Hf on Si's site near the interface of pseudomorphic Si0.75Ge0.25 on Si(001), 2.0 Å into the Si from interface 1, at a site bonded to 4 Si, Fermi level at the VBM of Si0.75Ge0.25, against hcp Hf and Si / r2SCAN (remark: one site in one model; includes a wider rearrangement of the stack; not checked against measurements) / formation energy (q = +2): 3.18 eV
interstitial H near the interface of HfO2/SiO2 on Si(110), 1.2 Å into the Si from interface 1, the upper (110) face of Si against SiO2, bonded to 1 O at charge +1, bonded to 1 Si at charge -1 / r2SCAN (remark: one site in one model; its depth differs with its charge; the same calculation in HSE06 missed its lab check) / thermodynamic transition level ε(+1/-1) relative to the Si valence band maximum: 0.53 eV
tetragonal rutile SnO₂, Al atom occupying a Sn lattice site adjacent to a Ga atom occupying a Sn lattice site, charge -1, spin 1/2, about Cs symmetry, nucleus: Ga with 6 O at 1.95 to 2.23 Å, part of the defect, 2.23 Å from the atom with the most spin / r2SCAN on HSE06 geometries / ⁶⁹Ga nuclear quadrupole coupling eQV_zz/h: 13.6 MHz / N↑ − N↓ in the atom's Voronoi cell: -0.007 electrons
magnesium zinc selenide (MgZnSe₂) in P4̄m2, Gd atom occupying a Zn lattice site, an ordered alloy / HSE06 (remark: this method missed its lab check) / highest stable charge q: 1 e / lowest value of q among the stable charge states: 0.00 e
polar orthorhombic Hf₀.₅Zr₀.₅O₂ (space group Pca2_1) with 12.5% of the cations replaced by Sc and 6.25% by Mo, stress-free, one quasi-random Hf13Zr13Sc4Mo2O64 cell / r2SCAN+rVV10 / ECN(Mo): 5.2 / average bond length l_av of Mo: 1.910 angstrom / ECN(O): 3.2 / average bond length l_av of O: 2.109 angstrom
Si-Ge bond oxidation in an aqueous medium with H₂O₂ as the oxidizing agent (SiGe represented by a Si(GeH₃)(OH)₂-GeH₃ cluster), 4 further explicit waters, etchant at 1 mol/L, multistep oxidation / ωB97M-V/SMD//B3LYP-D4 (remark: this method missed its lab check; ωB97M-V's barriers for Ge and SiGe are far above those from measured etch rates) / gas-phase electronic term ΔE‡_gas of the Gibbs energy of activation at 25 °C: 33.3 kJ/mol / continuum solvation contribution to ΔG‡ at 25 °C: -8.8 kJ/mol / ΔZPE‡ at 25 °C: 1.7 kJ/mol / thermal enthalpy contribution to the Gibbs free energy of activation at 25 °C: -3.6 kJ/mol / entropic contribution (−TΔS‡) to the Gibbs free energy of activation at 25 °C: 61.8 kJ/mol
amorphous gallium-zinc oxide (1:5 Ga:Zn), O atom (bonded to 1 Ga and 3 Zn; to 1 Ga and 2 Zn without the defect; 3.48 Å from the defect) at interstitial H (charge +1; as a hydroxyl; nearest metals Zn at 2.4 Å, Zn at 2.5 Å, Zn at 2.6 Å, Zn at 2.6 Å and Ga at 2.8 Å) / HSE06 on r2SCAN geometries (remark: such values missed their lab check; a learned potential made the glass) / ¹⁷O quadrupole coupling constant (C_Q): -1.73 MHz
zinc-blende GaAs in F4̄3m, Sn atom occupying a Ga lattice site adjacent to a missing As atom, charge +1, spin 1/2, about Cs symmetry, nucleus: Ga with 4 As at 2.45 to 2.47 Å, 4.15 Å from the atom with the most spin / PBEsol on HSE06 geometries (remark: this charge is never the stable one; the isotropic part lacks core polarization) / A_iso(⁶⁹Ga): 144 MHz / ⁶⁹Ga anisotropic hyperfine parameter b (A∥ = a + 2b): 4.90 MHz
prereaction complex for the ligand exchange WOF₄(g) + SiH₂Cl₂(g) → WH(O)F₃(g) + SiHCl₂F(g), singlet / ωB97X-D3(BJ) / r_Si–F (bond formed during the reaction): 2.90 angstrom / bond order (Mayer) of the Si–F bond formed on going from reactants to products: 0.03
sapphire (Al₂O₃), F atom occupying an O lattice site adjacent to a La atom occupying an Al lattice site, charge 0, spin 1/2, about C1 symmetry, nucleus: La with 9 O at 2.15 to 3.05 Å and 1 F at 2.22 Å, part of the defect, 3.09 Å from the atom with the most spin / HSE06 (remark: this charge is never the stable one; the isotropic part lacks core polarization) / ¹³⁹La Fermi contact hyperfine coupling: 362 MHz / b(¹³⁹La) (A∥ = a_iso + 2b): 37.8 MHz
TiSi in Pnma, interstitial He, under 1 bar of He, if no compound forms / PBEsol on rescaled r2SCAN geometries (remark: not checked against measurements) / common logarithm of the equilibrium He-to-host atom ratio in solid solution at 100 °C: -56.2 / common logarithm of the equilibrium He-to-host atom ratio in solid solution at 400 °C: -33.9 / common logarithm of the equilibrium He-to-host atom ratio in solid solution at 800 °C: -23.5
non-crystalline In–Ga–Zn oxide with [In]:[Ga]:[Zn] = 1:3:2, Ga atom (bonded to 4 O; 1.86 Å from the defect) at an O vacancy (charge +2; the missing O was bonded to 3 Ga; nearest metals Ga at 1.9 Å, Ga at 2.1 Å, Ga at 2.4 Å, Ga at 3.3 Å and Ga at 3.3 Å) / LAK on r2SCAN geometries (remark: such values missed their lab check; a learned potential made the glass; includes a lasting rearrangement of the glass) / ⁷¹Ga C_Q: 26.8 MHz
reaction Rh(Me-amd)(CO)2* → Rh(Me-amd)(CO)* + CO* on Rh(111) precovered with 5.1 C2H5 per nm², 1.57 nm² cell, Me-amd: N,N'-dimethylacetamidinate / harmonic transition-state theory on optB88-vdW//rev-vdW-DF2 (remark: the same calculation in rev-vdW-DF2 missed its lab check on clean surfaces' barriers; any barrier to entering the layer is left out; may be too fast, as any rise to the separated fragments isn't counted) / log₁₀ of the reaction probability per gas-surface collision at 300 °C, without blocking by the layer: 0.0
bare AlN(10-10), ordered monolayer of the thiol C11H22S (R-SH → RS* + H*, R = undec-10-enyl, H* on a surface anion), 3.24 molecules per nm², 1 per cell / rev-vdW-DF2 (remark: this kind of calculation missed its lab check; such tilts were far too large) / tilt angle of the tails relative to the surface normal: 53 deg
non-crystalline In–Ga–Zn oxide with [In]:[Ga]:[Zn] = 1:1:2, O atom (bonded to 1 In, 1 Ga and 2 Zn; 3.12 Å from the defect) at an O vacancy holding two H (charge +2; as one H on metal and a hydroxyl; the missing O was bonded to 2 In and 2 Zn; nearest metals Zn at 1.9 Å, In at 2.2 Å, In at 2.5 Å, Zn at 2.6 Å and Ga at 3.3 Å) / HSE06 on r2SCAN geometries (remark: such values missed their lab check; a learned potential made the glass) / ¹⁷O quadrupole coupling constant (C_Q): -2.54 MHz
(001)-oriented ferroelectric KNbO₃ film (P4mm) sandwiched between short-circuited rhodium-terminated RhAl(001) electrodes, 16 cation planes thick, ending in NbO2 below and KO above, CsCl-type RhAl strained to fit the film, abrupt single-domain model, polarized toward the top interface, planes counted from the interface that the polarization points away from / r2SCAN+rVV10 (remark: not checked against measurements; the electrode is strained by up to 5.6%) / local density of states at the Fermi energy in cation plane 1: 0.26 per eV per cation / local density of states at the Fermi energy in cation plane 2: 0.0055 per eV per cation / local density of states at the Fermi energy in cation plane 3: 0.021 per eV per cation / local density of states at the Fermi energy in cation plane 4: 0.00038 per eV per cation / local density of states at the Fermi energy in cation plane 5: 0.0035 per eV per cation / local density of states at the Fermi energy in cation plane 6: 7.6e-05 per eV per cation
unmodified copper (100), ordered monolayer of the thiol C11H25NS (R-SH → RS* + ½ H2, R = 11-aminoundecyl), 3.94 molecules per nm², 1 per cell / r2SCAN+rVV10 on rev-vdW-DF2 geometries (remark: not checked against measurements) / Φ_bare: 4.69 eV
Nb in place of one Al atom 2.9 Å below the Al-terminated NiAl(100) surface / RPBE on rescaled rev-vdW-DF2 geometries (remark: the same calculation in rev-vdW-DF2 missed its lab check on pure metals; the clean slab may be magnetic) / formation energy of substitutional Nb on the Al site (referenced to the elemental solids): 1.37 eV
Ag in Fm-3m, Cl migration by the interstitial mechanism, at the highest saddle for diffusion in three dimensions, Cl next to 4 Ag / r2SCAN / Bader charge on Cl: -0.51 e / V_Bader(Cl): 17.0 Å^3
SiIOCH₃ adsorbed on Si-terminated ZrSi₂(021) (c < a < b) / optB88-vdW//rev-vdW-DF2 (remark: the same calculation in rev-vdW-DF2 missed its lab check) / formation energy w.r.t. CH₄(g), H₂O(g), SiH₄(g), HI(g) and H₂(g): -1.55 eV
monoclinic HfO₂, Ca atom occupying a Hf lattice site adjacent to a missing O atom, in its lowest form at each charge / r2SCAN (remark: the supercell may bias an open shell's anisotropy; not checked against measurements) / lowest eigenvalue of the elastic dipole tensor in charge state -1, with the Fermi level at the VBM (positive for lattice expansion): 4.3 eV / P_2 (principal elastic dipole components ordered P_1 ≤ P_2 ≤ P_3, positive = expansive), q = -1, E_F = E_VBM: 5.9 eV / maximum principal elastic dipole, charge -1, E_F − E_VBM = 0 (positive for expansion): 11.3 eV
alpha-quartz GeO2 in P3121, N on O's site next to Y on Ge's site, in its lowest form at each charge / r2SCAN (remark: the pair may not be bound; not checked against measurements) / relaxation volume of the defect with charge -2, electron chemical potential at the VBM: 8.3 Å^3 / V_rel (q = -2, E_F = CBM): -5.1 Å^3 / slope of defect formation energy vs. (001) biaxial tensile strain, charge state -2, Fermi level at VBM: 4 meV/% / rate of change of the formation energy with uniaxial-stress tensile strain along [100], q = -2, Fermi energy at the valence band edge, lowest value over orientations: -14 meV/% / strain coefficient of the formation energy (tension positive) for uniaxial loading along [100] with free lateral relaxation, most positive over orientations, charge -2, Fermi level at E_V: 32 meV/%
bilayer of MoSiGeN4 (N-Ge-N-Mo-N-Si-N from the bottom) on MoSi2N4 in AbBcBbA BaAcAaB stacking, sites lettered from the bottom, anions in capitals, strained to a common lattice / r2SCAN+rVV10 (remark: not checked against measurements) / d_int (distance between the layers' facing atomic planes): 2.841 angstrom / out-of-plane potential difference (top minus bottom, in vacuum): 640.3 mV / interlayer shear mode (SM) frequency for rigid layers: 23.8 cm-1 / rigid-layer compressional mode frequency: 34.9 cm-1 / areal density of electrons transferred from the bottom to the top layer: -1.37 ×10¹² cm⁻²
Si(CH₃)₂-O Si-O bond of the ring Si(CH₃)₂O(SiH₂O)₃ (a low-k organosilicate cluster model) cleaved by HF₂⁻ in water, 3 further explicit waters, etchant at 1 mol/L, associative path / LC-ωPBE-D3(BJ)/SMD//B3LYP-D4 (remark: this method missed its lab check; the change with temperature is unreliable) / log10(k_Eyring/s⁻¹) per bond at 80 °C with 1 mol/L etchant: -0.5
SiH₂Cl adsorbed on the F-precovered (14.5 nm⁻²), Si-terminated (112) surface of tetragonal WSi₂, 1.24 nm² cell / RPBE//rev-vdW-DF2 (remark: the same calculation in rev-vdW-DF2 missed its lab check on clean surfaces; the surface itself rearranges; the layer rearranges into a lower form than its reference; the layer has a lower arrangement that the search missed; may include a further rebuilding of the surface) / E_form (ref. SiH₄(g), HCl(g), H₂(g)): 0.35 eV / coverage-induced change in adsorption energy from the clean surface (positive if weaker): 1.55 eV
structurally distorted (100)-oriented cubic TaN with a bare surface, Cl atom (bonded to Ta of the surface; one of 3 alike) of reacted PCl3 (split into P (on N and Ta) and 3 × Cl (on Ta)), coverage 0.65 per nm² / r2SCAN ΔSCF on r2SCAN+rVV10 geometries (remark: not checked against measurements; the thin slab distorts; the surface is metastable, as it has a lower form; the slab is probably too thin, so it may be 0.4 eV off; other products may be lower) / Cl 2p3/2 binding energy shift relative to Cl bonded to P in gas-phase PCl₃ (work function of the adsorbate-free surface added): -4.93 eV / Cl 2p3/2 BE shift, initial-state part (adsorbate-free surface WF added, reference: Cl bonded to P in gas-phase PCl₃): -2.63 eV / electronic relaxation part of the work-function-corrected chlorine 2p3/2 XPS shift vs. Cl attached to P in PCl₃ vapour (Φ of the adsorbate-free surface added): -2.30 eV
C dangling bond back-bonded to three Si atoms near the Al₂O₃/4H-SiC(0001) interface, 0.9 Å into the 4H-SiC from interface 2, the C face, (000-1), of 4H-SiC against Al2O3, total charge 0, reaction: C-H + H′2 → C-H′ + HH′ / r2SCAN + harmonic transition-state theory (remark: one path at one site in one model; only H's modes are counted; no tunnelling; the same calculation in HSE06 missed its lab check) / forward kinetic isotope effect, k_H/k_D, at 125 °C: 3.6 / forward kinetic isotope effect, k_H/k_D, at 400 °C: 2.3 / deuterium kinetic isotope effect (k_H/k_D) for the backward reaction at 125 °C: 3.6 / deuterium kinetic isotope effect (k_H/k_D) for the backward reaction at 400 °C: 2.3
gaseous As(SiH3)2, name: bis(silyl)arsenic / G0W0@ωB97X-D3(BJ)//ωB97X-D3(BJ) (remark: not checked against measurements) / binding energy of occupied level 1, counted from the highest, with levels of like energy grouped: 9.0 eV / binding energy of occupied level 2, counted from the highest, with levels of like energy grouped: 9.6 eV / binding energy of occupied level 3, counted from the highest, with levels of like energy grouped: 10.0 eV / binding energy of occupied level 4, counted from the highest, with levels of like energy grouped: 10.3 eV / binding energy of occupied level 5, counted from the highest, with levels of like energy grouped: 10.6 eV / binding energy of occupied level 6, counted from the highest, with levels of like energy grouped: 12.5 eV
Si0.5Ge0.5(100)-(2×1), with one H on each dimer atom, reaction Si-H* + InMe3 → Si-InMe2* + CH4 (ligand exchange on a hydrogen-ended surface), 1.22 nm² cell / r2SCAN+rVV10 (remark: not checked against measurements; one random arrangement of the alloy) / E_a from the adsorbed state: 1.03 eV / transition state energy with respect to the isolated reactants: 0.50 eV / energy barrier of the reverse surface reaction, from adsorbed products: 1.93 eV / overall energy barrier including desorption (largest rise from any state to a later one): 1.03 eV
single Al adatom on Al(111) with 25% of the surface-layer atoms replaced by Pb / transition-state theory on PBEsol (remark: not checked against measurements; the adatom is metastable, as it's lower once it enters or rearranges the surface; the added element's arrangement is assumed; the prefactor is assumed, and may be tenfold off) / site-to-site jump frequency per path along the easiest direction at 25 °C: 350 s⁻¹ / site-to-site jump frequency per path along the easiest direction at 100 °C: 51000 s⁻¹ / site-to-site jump frequency per path along the easiest direction at 250 °C: 1.6e+07 s⁻¹ / site-to-site jump frequency per path along the easiest direction at 400 °C: 4.1e+08 s⁻¹
wurtzite ZnO with 8.33% Li and 8.33% Y on the cation sublattice, stress-free, one quasi-random Zn40Li4Y4O48 cell / r2SCAN+rVV10 (remark: this method missed its lab check) / ε_∞ perpendicular to c: 4.14 / high-frequency dielectric constant parallel to the c axis: 4.16
amorphous Ga-Zn oxide (Ga:Zn = 1:1), O atom (bonded to 3 Ga and 1 Zn at 1.90 to 2.12 Å), defect-free, quenched sample 4 / r2SCAN (remark: such values missed their lab check; a learned potential made the glass) / ¹⁷O quadrupole coupling constant (C_Q): 3.07 MHz / EFG tensor asymmetry: 0.50